Calculated properties

crystal  space group  system  functional  remark  result
MAX-phase Ti₂GaN  -  iron at the gallium position, 1 in 8  r²SCAN  doubtful  net spin magnetic moment per cell 1.539 μ_B
KNbO3  P4mm  Eu substituting for K, 16.7% Eu  r²SCAN  doubtful  net spin magnetic moment per cell 6.733 μ_B; maximum spin magnetic moment on a single atom 6.703 μ_B
PdSe₆Cl₂  No. 14  tellurium at the chlorine position, 12.5% Te  mTASK  -  net spin magnetic moment per cell 1.002 μ_B; maximum spin magnetic moment on a single atom 0.374 μ_B
LaLuO₃  No. 194  neutral missing lutetium atom, 30-atom cell  vdW-DF-C09  -  net spin magnetic moment per cell 3 μ_B; maximum spin magnetic moment on a single atom 0.543 μ_B
TiO₂-II  -  copper at the titanium position, 6.25% Cu  r²SCAN  -  net spin magnetic moment per cell 1 μ_B; maximum spin magnetic moment on a single atom 0.529 μ_B
CsGaH₄  No. 62  neutral native cesium interstitial, 48-atom cell  HSE  doubtful  net spin magnetic moment per cell 1 μ_B
Mg4NiO5  C2/m  Ga substituting for Ni, 1 in 5  GGA-PBEsol  -  net spin magnetic moment per cell 7 μ_B; maximum spin magnetic moment on a single atom 1.442 μ_B
NaLaS2O8  P-1  Eu substituting for La, 1 in 4  GGA-PBEsol  -  net spin magnetic moment per cell 6 μ_B; maximum spin magnetic moment on a single atom 6.158 μ_B